Calculations on the O-site N dopant in amorphous InGaZnO (In/Ga/Zn = 1/1/2) (site: O, original bonds: O–Zn 1.92 Å, O–Zn 1.95 Å, O–In 2.11 Å) with r2SCAN (remark: a learned potential made the glass; not checked against measurements, and a related check on crystals missed; a single hole may be bound too weakly; one site in one model; includes a lasting rearrangement of the glass) yield a defect correlation energy U_eff of -0.26 eV.
With r2SCAN+rVV10, we obtain for Ir(111) with adsorbed GeCl4 and no other surface species or termination layer (coverage 0.98 per nm², reacted: split into GeCl3 (on Ir) and Cl (on Ir), 1 Ge-Cl bond opened) (remark: this method missed its lab check; other products may be lower) a reactive adsorption energy relative to the gas-phase molecule (negative = exothermic) of -2.82 eV.
With B2GP-PLYP-D3(BJ)//ωB97X-D3(BJ), we obtain for dissociative attachment of a free electron to an isolated TiF molecule producing Ti and F⁻ (remark: not checked against measurements; a ground state's spin is unsure) a thermochemical onset at 0 K of 2.35 eV.
Calculations on B incorporated on the Si sublattice where Si-terminated CoSi2(111) meets Ta-terminated WC-type TaN(0001) in a coincidence lattice (one impurity atom per 0.86 nm², near-coincidence match of 7:12 surface cells, in-plane rotation 10.9°, misfit accommodated by straining TaN -2.2% and -2.2%) with r2SCAN (remark: this method missed its lab check; an idealized interface, with no sites tried inside the TaN; the conductor would break within itself first) yield a change in ideal work of separation per segregant atom, Rice-Wang thermodynamic model, segregant on the CoSi2 fracture surface (negative if embrittling) of 1.03 eV and a solute effect on work of separation, ΔW_sep per unit area, solute on the CoSi2 cleavage surface of 0.19 J/m2.
With ωB97M-V/C-PCM//B3LYP-D4 with no outer waters, we obtain for the addition of neutral C2H2O4 to [VO(OH)3] yielding [VO(C2O4)(OH)(H2O)2] in aqueous medium (ligand, in any protonation state: oxalate) (remark: not checked against measurements, and ωB97M-V/SMD's mean absolute error on binding constants is 8.1 log units) a log10 equilibrium constant (25 °C) of -1.3.
Calculations on an oxygen self-interstitial (O_i) in InGaZnO4 (indium gallium zinc oxide) (space group P2/m, no. 10) (row-ordered Ga/Zn, charge state -2) with r2SCAN yield a net Bader charge of one oxygen atom located 5.0 Å from the centre of the defect of -1.30 e.
With RPBE-D3//r2SCAN+rVV10, we obtain for HfCp2Me2 adsorbed on β-Si3N4(0001) with 6.0 F and 6.0 NH per nm² (associative (non-dissociative) adsorption at 0.67 nm⁻²) (remark: not checked against measurements; at best metastable, as a reacted form is lower in r2SCAN+rVV10) an adsorption energy, negative when adsorption is favourable of -0.56 eV.
Calculations on gaseous Fe(iPr-fmd)3 (iPr-fmd: N,N'-diisopropylformamidinato) with ωB97M-V//PBE0-D3(BJ) (remark: a ground state's spin is unsure) yield a multiplicity (2S + 1) of the ground state of 6.
With r2SCAN-D4//ωB97X-D3(BJ), we obtain for H⁻ production by DEA to gas-phase SO2H2 with HSO2 as the neutral fragment (remark: not checked against measurements) a thermochemical onset at 0 K of 2.09 eV.
Calculations on Ti adatom on a freestanding 2H-MoTe2 monolayer with HSE06 (remark: the same atoms are lower as another defect; such sites, shapes and spins missed their lab check) yield a Ti height above the top atomic layer in charge state -1 of 1.61 Å and a Bader charge of the Ti atom in charge state -1 of 0.96 e.
With ωB97M-V/SMD//B3LYP-D4 with 12 explicit outer waters, we obtain for the dication [Ga(C3H5O3)(H2O)4]²⁺ in water (octahedral, singlet, ligand bound by 1 alcohol OH and 1 carboxyl O, protonated at coordinated alcohol O; ligand, in any protonation state: L-lactate) a summed IAO partial charge of the outer waters of 0.69 e.
Calculations on adsorbed SiH4 on clean GaAs(110) (associative (non-dissociative) adsorption at 0.74 nm⁻²) with r2SCAN+rVV10 yield a deformation energy of the surface of 0.02 eV, a molecular deformation energy on adsorption of 0.02 eV, an E_int between the deformed adsorbate and surface of -0.39 eV, a dispersion component of the adsorption energy from the nonlocal correlation functional of -0.16 eV, a ΔZPE of adsorption of 0.03 eV and a maximum harmonic frequency of the adsorbate of 2263 cm-1.
Calculations on the aqueous cleavage of the Si-N bond of Si(OH)3-NH2 (a cluster model of silicon nitride) by NH2OH (by its O) (1 M etchant, 3 more waters treated explicitly, associative channel) with ωB97M-V/C-PCM//B3LYP-D4 (remark: this method missed its lab check; ωB97M-V's Si-N barriers are far below those from measured etch rates) yield an activation free energy at 25 °C (largest rise from the reactants or any earlier minimum) of 60.4 kJ mol⁻¹ and a per-bond log10 TST rate (rate in s⁻¹) for 1 M etchant at T = 25 °C of 2.2.
Calculations on cleavage on the (111) plane of Mo (molybdenum) (space group Im-3m, no. 229) (cleaved between atomic layers spaced 0.91 Å apart) with r2SCAN yield a broken-bond density of 69.8 per nm² and an elastic stiffness C′_33 (x′_3 along the plane normal) of 405 GPa.
Calculations on the gas-phase reaction Mo(OiPr)6 + H2O → Mo(OH)(OiPr)5 + iPrOH with PBE0-D3(BJ) yield a magnitude of the imaginary vibrational frequency at the first-order saddle point of 534 cm-1, a breaking O-H bond length in the transition state of 1.144 Å, a breaking Mo-O bond length in the transition state of 2.209 Å, a transition-state O-H bond length (bond being formed) of 1.239 Å and a transition-state Mo-O bond length (bond being formed) of 2.228 Å.
With r2SCAN, we obtain for a Ga atom (bonded to 4 O; 3.62 Å from the defect) at an O vacancy (charge +2; the missing O was bonded to 2 Ga and 2 Zn; nearest metals Ga at 2.1 Å, Zn at 2.4 Å, Zn at 2.8 Å, Ga at 3.0 Å and Zn at 3.4 Å) in non-crystalline Ga-Zn oxide of metal composition Ga:Zn = 1:2 (remark: not checked against measurements; a learned potential made the glass; includes a lasting rearrangement of the glass; without the cell's charged background, about 0.2 eV higher per unit of positive charge; with the core hole its sign may differ) an initial-state Ga 1s core-level shift (CLS) from the mean Ga binding energy in the defect-free film of 0.21 eV and a change in the atom's initial-state Ga 1s binding energy on introducing the defect of 0.15 eV.
With LAK on r2SCAN geometries, we obtain for an O atom (neighbours In at 2.14 Å (which has 7 O), In at 2.15 Å (5 O), In at 2.21 Å (6 O), In at 2.41 Å (6 O); 2.91 Å from the defect) at an O vacancy holding two H (charge 0; as two H on metals; the missing O was bonded to 4 In; nearest metals In at 2.1 Å, In at 2.2 Å, In at 2.6 Å, In at 2.6 Å and In at 3.5 Å) in non-crystalline In-Ga oxide of metal composition In:Ga = 2:1 (remark: such values missed their lab check; a learned potential made the glass) an electric quadrupole coupling constant C_Q of the O-17 nucleus of 3.67 MHz and a quadrupolar asymmetry of 0.31.
With PBEsol, we obtain for H segregant at the Ta-terminated Mo(110)/WC-type TaN(0001) coincidence interface (one impurity atom per 1.05 nm², near-coincidence match of 15:14 surface cells, in-plane rotation 0.4°, misfit accommodated by straining TaN 1.4% and -0.7%) (remark: the same calculation in r2SCAN missed its lab check; an idealized interface, with no sites tried inside the TaN) a change in ideal work of separation per segregant atom, Rice-Wang thermodynamic model, segregant on the TaN fracture surface (negative if embrittling) of -1.12 eV.
Calculations on an O atom (neighbours Zn at 1.90 Å (which has 4 O), In at 2.10 Å (6 O), In at 2.16 Å (6 O)) in amorphous In-Ga-Zn oxide (In:Ga:Zn = 5:1:6) (defect-free, quenched sample 2, 1 eV broadening, energy scale calibrated to ZnO's measured peak) with LAK with a full core hole on r2SCAN geometries (remark: such values missed their lab check; a learned potential made the glass) yield an O K-edge absorption onset at a cross section of 0.25 Mb of 531.34 eV, a spectral centroid Ec of the oxygen K-edge absorption in the range 528 to 548 eV of 538.21 eV, an O K-edge NEXAFS peak position (1st of 2) of 533.6 eV and an O K-edge NEXAFS peak energy (2nd peak out of 2) of 538.1 eV.
Calculations on an isolated pair of neutral Mo and Sb atoms (lowest electronic state found, spin-unrestricted) with scalar-relativistic Hartree-Fock (remark: unlike r2SCAN's) yield an excess of α over β electrons at an interatomic distance of 0.4 Å of 3, an excess of α over β electrons at an interatomic distance of 0.45 Å of 3, an excess of α over β electrons at an interatomic distance of 1.4 Å of 5, an excess of α over β electrons at an interatomic distance of 1.5 Å of 5 and an excess of α over β electrons at an interatomic distance of 1.6 Å of 5.
Calculations on Si3H8 adsorbed on Si-terminated ZrSi2(021) (axes c < a < b) with RPBE//rev-vdW-DF2 (remark: the same calculation in rev-vdW-DF2 missed its lab check; a pose with a barely broken bond is lower; some starts fell apart, so it may be short-lived) yield a surface binding energy of the adsorbate, Eb (negative if bound) of 0.35 eV and an E_form using SiH4 gas and H2 gas as references of 0.55 eV.
Calculations on PdBi (space group Cmc21) (r2SCAN structure, axes b < a < c) with r2SCAN + Boltzmann transport with a constant mean free path (remark: not checked against measurements) yield a three-axis-averaged transverse orbital Δρ/ρ(0) at Bℓ = 100 T nm (ℓ the mean free path) of 2.7 %, a three-axis-averaged transverse orbital Δρ/ρ(0) at Bℓ = 1000 T nm (ℓ the mean free path) of 54 %, an orbital LMR at B × MFP = 100 T nm (mean of three axes) of 1.1 % and an orbital LMR at B × MFP = 1000 T nm (mean of three axes) of 16 %.
Calculations on the N + Mg system (two neutral atoms in free space) (lowest electronic state obtained, classical binary collision, repulsive part of the potential only, magnesium on nitrogen at rest, incident energy in the lab frame) with scalar-relativistic r2SCAN (remark: not checked against measurements) yield a nuclear contribution to the stopping cross section at 274 eV of 221 eV Å², a nuclear contribution to the stopping cross section at 821 eV of 334 eV Å², a nuclear contribution to the stopping cross section at 2735 eV of 473 eV Å² and a nuclear contribution to the stopping cross section at 8206 eV of 513 eV Å².
Calculations on Hf(NEtMe)4 adsorbed on bare α-MoO3(010) (associative (non-dissociative) adsorption at 0.77 nm⁻²) with r2SCAN+rVV10 (remark: the gap nearly closes, so it's sensitive to the cell and method) yield a deformation energy of the surface of 0.40 eV, a molecular deformation energy on adsorption of 1.55 eV, an E_int between the deformed adsorbate and surface of -3.71 eV and a dispersion component of the adsorption energy from the nonlocal correlation functional of -0.86 eV.
With transition-state theory on rev-vdW-DF2//r2SCAN+rVV10, we obtain for MoO2Cl2 adsorbed on a full inhibitor layer of pyridine (bound by pyridine → C5H4N* + ½ H2; 4.5 per nm²), less one molecule per cell, on pristine (100) surface of TiN (simulation cell cross-section 1.78 nm²) (remark: not checked against measurements; the adsorbed precursor is ionized, so this holds only at about one per cell; with estimated vibrations) an Arrhenius activation energy Ea,des for desorption of the intact molecule, T = 400 °C of 0.85 eV, a 250 °C rate constant for desorption as the intact molecule, as log10(k/s⁻¹) of 8.2, a 400 °C rate constant for desorption as the intact molecule, as log10(k/s⁻¹) of 10.1 and a 550 °C rate constant for desorption as the intact molecule, as log10(k/s⁻¹) of 11.2.
Calculations on the fault with slip vector ½ × 1/6[11-2] on (111) in a random fcc Cu0.833Al0.167 alloy (before any segregation) with PBEsol on r2SCAN geometries (remark: not checked against measurements) yield a generalised stacking fault energy of 145 mJ/m².
With harmonic transition-state theory on r2SCAN+rVV10//rev-vdW-DF2, we obtain for Al(CH3CH(CH2)CH3)(Cp)* decomposition to Al(Cp)* and CH3CH(CH2)CH3* on NiAl(110) (Al/Ni-terminated) (remark: the same calculation in rev-vdW-DF2 missed its lab check on barriers) a base-10 logarithm of the forward reaction rate constant in s⁻¹ at 200 °C of 9.0, a base-10 logarithm of the forward reaction rate constant in s⁻¹ at 300 °C of 9.5, a base-10 logarithm of the forward reaction rate constant in s⁻¹ at 400 °C of 9.9 and a log10 of the reverse rate coefficient in s⁻¹ per surface site at 300 °C, for unit coverages of the reacting species of 7.2.
With r2SCAN+rVV10, we obtain for the reaction [CH3O3S]* + MoCl5 → Cl* + [CH3O3S]MoCl4 at a full inhibitor layer of methanesulfonic acid (bound by MeSO3H + OH* → CH3SO3* + H2O; 3.4 per nm²) on amorphous SiO2 with 4.1 OH/nm² (simulation cell cross-section 1.45 nm²) (remark: not checked against measurements; a structure isn't fully relaxed; from a constrained structure, not a true saddle; one patch of a glass that a learned potential made; the slab has a lower form) an ETS relative to the separated reactants of 0.39 eV and a surface reaction barrier starting from the adsorbed state of 1.17 eV.
Calculations on an O vacancy with added H near the interface of SiO2 on Si(001) (model 2) (0.8 Å deep in Si, measured from interface 1) with HSE06 (remark: one site in one model) yield a net spin magnetic moment in charge state +1 of 0.00 μB, a nearest-neighbour distance of the H atom (H–Si), q = +1 of 1.654 Å and a Q(H) from IAO analysis, charge state +1 of -0.17 e.
Calculations on the NH3-aided aqueous reaction of water with the TiO2 model cluster Ti(OH)3-OTi(OH)3 that breaks the Ti–O bond (hydrolysis in 1 M etchant with 3 extra explicit solvent waters) with r2SCAN-D4/SMD//B3LYP-D4 (remark: this method missed its lab check; includes the metal's uptake of water; the metal may hold too few waters; forms with a further bridge, which can be much lower, were left out) yield a free energy of the pre-reaction complex with respect to the isolated reactants at 25 °C of -18.1 kJ mol⁻¹, a transition-state Gibbs energy with respect to the separated reactants (Ti–O scission, 25 °C) of 22.8 kJ mol⁻¹ and a ΔGPC relative to isolated reactants (T = 25 °C) of 2.0 kJ mol⁻¹.
With r2SCAN+rVV10, we obtain for Y–Ti co-doped polar o-phase ZrO2 (Pca2_1) with Y on 6.25% and Ti on 3.12% of cation sites, compensated by vacancies on 1.56% of O sites (cell and ions relaxed to zero stress, single Zr29Y2TiO63 SQS cell) (remark: not checked against measurements) a direction-averaged optical permittivity of 5.01.
Calculations on thermal ALD of NiSi2 on Si-terminated NiSi2(111) from Ni(dmap)2, then SiH3CH3 (doses: 10 Pa for 2 s then 100 Pa for 10 s, with 5 s purges, dmap: 1-dimethylamino-2-propoxide) with a mean-field microkinetic model on rev-vdW-DF2 (worse than guessing on published processes) (remark: this model missed its lab check; growth from the precursor alone may be false; the model has no sink for the precursor's carbon, so any that stays limits growth; saturation is unsure, as dense layers rebuild the surface; no growth of NiSi2, with solid C favoured; that may be false, as this functional puts deposition too far uphill; not yet steady) yield a net Ni deposition per ALD cycle at 300 °C of 0.033 atoms/nm² and a net Si deposition per ALD cycle at 300 °C of 0.067 atoms/nm².